Simulation summary

With r2SCAN+SOC, we obtain for C22H8F8 [P-1, No. 2] an Eg (r2SCAN+SOC) of 2.75 eV.

With r2SCAN+SOC, we obtain for C7H7NO4S [P21/c, No. 14] an Eg (r2SCAN+SOC) of 3.04 eV.